{"compound": "alpha-TeO2", "space_group": "P41212, no. 92", "system": "Ru substitutional on Te, 1 of 8 replaced", "method": "HSE06 hybrid DFT", "remark": "doubtful: differences from other cells or methods may come from unequal k-meshes, smearings or other settings", "highest spin magnetic moment among all atomic sites [μB]": 1.326}
{"compound": "Cu1 O6 Ta1 V1", "space_group": "P1, no. 1", "method": "SCAN0", "remark": "not the ground state", "highest spin magnetic moment among all atomic sites [μB]": 0.798}
{"compound": "O7 Sr1 V3", "space_group": "Pmmn, no. 59", "method": "r2SCAN meta-GGA", "highest spin magnetic moment among all atomic sites [μB]": 0.779}
{"compound": "NaCoF3", "space_group": "Pnma", "system": "(100) surface, 5.6 Å film", "method": "HSEsol", "remark": "not the ground state", "highest spin magnetic moment among all atomic sites [μB]": 2.661}
{"compound": "K2CuVSe4", "space_group": "Fddd", "system": "(100) surface, 6.9 Å film", "method": "r2SCAN+rVV10", "remark": "doubtful: the run may have ended in a false, metastable or unconverged electronic or spin state", "highest spin magnetic moment among all atomic sites [μB]": 2.120}
{"compound": "Cr1 O8 Sb1 Sc2", "space_group": "Cmmm, no. 65", "method": "r2SCAN+rVV10", "highest spin magnetic moment among all atomic sites [μB]": 1.051}
{"compound": "Al1 F5 V1", "space_group": "Immm, no. 71", "method": "GAM", "highest spin magnetic moment among all atomic sites [μB]": 2.736}
{"compound": "LiLa2ReO6", "space_group": "P21/c", "method": "r2SCAN meta-GGA", "highest spin magnetic moment among all atomic sites [μB]": 1.032}